DFT results

Task: estimate the PET-OMat-S (machine-learned potential) result for half-Heusler MnCoTe (uniaxial strain ∥ [111]: -3%) (remark: without LO-TO splitting).
Answer: top optical phonon 249 cm-1

Q: What does PBEsol give for NaBaAgSnS4 (I-4) (at 3 GPa) (remark: without LO-TO splitting)?
A: The top optical phonon is 359 cm-1.

Task: estimate the PBEsol result for Sc3CoAu2 (P4/mmm) (using the Sc3CoPd2 cell parameters) (remark: without LO-TO splitting).
Answer: top optical phonon 289 cm-1

Task: estimate the r2SCAN result for AgCuF6 (R-3) (ε_biax = -1.2% in the (11-20) plane) (remark: without LO-TO splitting).
Answer: top optical phonon 526 cm-1

Task: estimate the PBEsol result for B3P2Sb (Imm2) (at 2 GPa) (remark: without LO-TO splitting).
Answer: top optical phonon 804 cm-1

Task: estimate the SevenNet-l3i5 (machine-learned potential) result for Pd4S (tetrapalladium sulfide) (P-421c) (uniaxial strain ∥ [110]: -1%) (remark: without LO-TO splitting).
Answer: top optical phonon 268 cm-1

Q: What does optPBE-vdW give for ordered Hf0.5Ti0.5Au (P4mm) (ε_biax = -2.25% in the (001) plane) (remark: without LO-TO splitting)?
A: The top optical phonon is 244 cm-1.

Task: estimate the r2SCAN result for LaSc3S4 (Pm-3m) (ε_biax = -1.5% in the (001) plane) (remark: without LO-TO splitting).
Answer: top optical phonon 404 cm-1

Q: What does PBEsol give for HgSc2Se2Te2 (C2) (remark: without LO-TO splitting)?
A: The top optical phonon is 279 cm-1.

Task: estimate the PET-OMAD-S (machine-learned potential) result for HfTi4NbN6 (P4/mmm) (remark: without LO-TO splitting).
Answer: top optical phonon 622 cm-1

Q: What does PBEsol give for Li3AgBr4 (I-42m) (remark: without LO-TO splitting)?
A: The top optical phonon is 344 cm-1.

Q: What does HSE06 give for PtAg3 (Pm-3m) (at 8 GPa) (remark: without LO-TO splitting)?
A: The top optical phonon is 198 cm-1.

Q: What does r2SCAN give for Cd2SeS (C2/m) (remark: without LO-TO splitting)?
A: The top optical phonon is 235 cm-1.

Task: estimate the PET-OMat-S+D3(BJ) (machine-learned potential) result for ordered Ag2ZrSe1.5S1.5 (Cm) (remark: without LO-TO splitting).
Answer: top optical phonon 353 cm-1

Task: estimate the PBEsol result for CdSbO2Cl (P21/m) (remark: without LO-TO splitting).
Answer: top optical phonon 592 cm-1

Q: What does PET-OMat-S (machine-learned potential) give for Y3S2 (R-3m) (remark: without LO-TO splitting)?
A: The top optical phonon is 293 cm-1.